Y5Al in P4/mmm
functional: DFT (r2SCAN)
log-log slope of magnetic moment versus volume: 0.42
bulk modulus (K): 45.7 GPa